Simulation summary

Formula  Case  Method  Remark  Zero-point correction to the activation energy of permeation (from triplet O2 gas) [eV]
additional O atom in a-Ti38B25N37  mean over cells  r2SCAN  not checked against measurements; a cell of the glass isn't fully settled; the settled glass's own saddles weren't calculated, which makes the barrier unsure; a learned potential made the glass  0.02